1. monoclinic HfO2 (P21/c), nearest-neighbor N_{O}–Sr_{Hf} pair: r2SCAN metastable E(+2/+1) - E_VBM 1.31 eV, metastable E(-1/-2) - E_VBM 1.85 eV, metastable E(-2/-3) - E_VBM 1.85 eV